| Crystal | Case | Theory | Remark | ¹¹⁵In NQCC (C_Q) [MHz] |
|---|---|---|---|---|
| amorphous InGaZnO4 | In atom (bonded to 6 O; 3.94 Å from the defect) at interstitial H (charge -1; as H on metal; nearest metals Zn at 1.7 Å, In at 1.9 Å, Zn at 2.4 Å, In at 3.1 Å and Ga at 3.5 Å) | HSE06 on r²SCAN geometries | such values missed their lab check, which had only other elements; a learned potential made the glass; usually not the lowest form at this charge | -162 |